First-principles data

At the PBEsol level, Hf$_{0.5}$Zr$_{0.5}$O$_{2}$ (Pca2₁) ((011) growth plane, -2% biaxial strain, disorder represented by a single quasi-random Hf$_{16}$Zr$_{16}$O$_{64}$ supercell) (remark: not checked against measurements) shows an orientationally averaged static dielectric constant, clamped cell of 23.2, a static dielectric constant normal to the film at fixed strain of 25.1, a mean high-frequency relative permittivity of 5.34, an ε$_{aa}$(0) at fixed strain, a being the long axis of 19.9, a κ along b (static, fixed strain) of 25.8 and an ε$_{cc}$(0) at fixed strain, c being the polar axis of 23.8. According to r2SCAN+rVV10, polar orthorhombic (Pca21) Hf0.5Zr0.5O2 with Al on 12.5% of the cation sites and compensating vacancies on 3.12% of the O sites ((001) film at 0% biaxial strain, one quasi-random Hf14Zr14Al4O62 cell) (remark: not checked against measurements; a more distorted form of the stress-free polar phase is lower; linear only in small fields) has an orientationally averaged static dielectric constant, clamped cell of 37.1, a static dielectric constant normal to the film at fixed strain of 63.1, an ε$_{aa}$(0) at fixed strain, a being the long axis of 20.4, a κ along b (static, fixed strain) of 27.9 and an ε$_{cc}$(0) at fixed strain, c being the polar axis of 63.1. At the PBEsol level, the perovskite polymorph of CaHfO$_{3}$ (single-domain (001) film, 0% biaxial epitaxial strain, Pnma, a$_{pc}$ ≤ b$_{pc}$, at 0 K and constant strain) (remark: not checked against measurements; functionals give different space groups) shows a directionally averaged static relative permittivity ε$_{r}$ of 30.9, a static k value in the film thickness direction of 25.6, a static dielectric tensor component ε$_{aa}$ of 25.3, a static κ along the b axis of 41.7 and a zero-frequency relative permittivity for E ∥ c of 25.6. According to r2SCAN+rVV10, P42/nmc tetragonal HfO$_{2}$, Gd on 6.25% of cation sites, compensating O vacancies on 1.56% of O sites (polar-phase (001) in-plane lattice, ε$_{∥}$ = +1%, this phase in its lowest-energy epitaxial orientation, single quasirandom Hf$_{30}$Gd$_{2}$O$_{63}$ supercell) (remark: this method missed its lab check; the tetragonal cell is distorted, and is tetragonal only on average) has an orientationally averaged static dielectric constant, clamped cell of 17.4, an out-of-plane static permittivity at fixed strain, fourfold axis in plane of 20.0, an ε$_{min}$^S (static, smallest principal value) of 13.8, an intermediate principal value of the clamped static dielectric tensor of 18.2 and a largest eigenvalue of the static dielectric tensor at fixed strain of 20.3. At the r2SCAN+rVV10 level, P42/nmc tetragonal ZrO$_{2}$, La on 12.5% of cation sites, compensating O vacancies on 3.12% of O sites (polar-phase (111) in-plane lattice, ε$_{∥}$ = +2%, this phase in its lowest-energy epitaxial orientation, single quasirandom Zr$_{28}$La$_{4}$O$_{62}$ supercell) (remark: this method missed its lab check; the tetragonal cell is distorted, and is tetragonal only on average) shows an orientationally averaged static dielectric constant, clamped cell of 34.5, a strain-clamped static relative permittivity normal to the film, c axis at about 55° to the normal of 27.6, an ε$_{min}$^S (static, smallest principal value) of 22.0, an intermediate principal value of the clamped static dielectric tensor of 31.3 and a largest eigenvalue of the static dielectric tensor at fixed strain of 50.4. At the r2SCAN+rVV10 level, P21/c monoclinic ZrO$_{2}$ with 6.25% La and 6.25% Al cation-site substitution and 3.12% compensating O-site vacancies (zero pressure, one Zr$_{28}$La$_{2}$Al$_{2}$O$_{62}$ SQS) shows an orientationally averaged static dielectric constant, clamped cell of 20.3, an ε$_{min}$^S (static, smallest principal value) of 17.5, an intermediate principal value of the clamped static dielectric tensor of 20.9 and a largest eigenvalue of the static dielectric tensor at fixed strain of 22.6. According to r2SCAN, Ti-alloyed polar Pca2₁ HfO$_{2}$ with Ti on 12.5% of cation sites ((001) growth plane, 0% biaxial strain, disorder represented by a single quasi-random Hf$_{28}$Ti$_{4}$O$_{64}$ supercell) (remark: not checked against measurements) has an orientationally averaged static dielectric constant, clamped cell of 27.1, a static dielectric constant normal to the film at fixed strain of 29.2, a mean high-frequency relative permittivity of 4.97, an ε$_{aa}$(0) at fixed strain, a being the long axis of 22.3, a κ along b (static, fixed strain) of 29.7 and an ε$_{cc}$(0) at fixed strain, c being the polar axis of 29.2. At the LDA level, the P21/c monoclinic phase of Hf$_{0.5}$Zr$_{0.5}$O$_{2}$ with Ce dopants occupying 6.25% of cation sites (polar-phase (001) in-plane lattice, ε$_{∥}$ = +1%, this phase in its lowest-energy epitaxial orientation, single quasirandom Hf$_{15}$Zr$_{15}$Ce$_{2}$O$_{64}$ supercell) (remark: not checked against measurements) shows an orientationally averaged static dielectric constant, clamped cell of 19.9, a static ε$_{zz}$ at fixed strain, z along the film normal, the long axis along z and the twofold axis normal to z of 16.5, a mean high-frequency relative permittivity of 5.32, an ε$_{min}$^S (static, smallest principal value) of 16.2, an intermediate principal value of the clamped static dielectric tensor of 21.1 and a largest eigenvalue of the static dielectric tensor at fixed strain of 22.4.